a collision-limit estimate on PBE0-D3(BJ) gives the gas-phase reaction Ga(iBu)Cl2 → GaCl2 + iBu (remark: not checked against measurements) a log10 of the upper limit to the high-pressure-limit rate constant (s⁻¹) at 200 °C of -12.4, a log10 of the upper limit to the high-pressure-limit rate constant (s⁻¹) at 300 °C of -6.7 and a log10 of the upper limit to the high-pressure-limit rate constant (s⁻¹) at 400 °C of -2.7.

HSE06 on r2SCAN geometries predicts that an H atom (neighbours In at 1.81 Å (which has 5 O), In at 2.21 Å (5 O); nearest O at 2.53 and 2.76 Å) at an O vacancy holding one H (charge +1; as H on metal; the missing O was bonded to 4 In; nearest metals In at 2.0 Å, In at 2.5 Å, In at 2.6 Å, In at 3.0 Å and In at 3.7 Å) in In2O3 in the amorphous state (remark: such values missed their lab check, which had only other elements; a learned potential made the glass) has a ²H QCC (C_Q) of 0.044 MHz and a quadrupolar asymmetry of 0.45.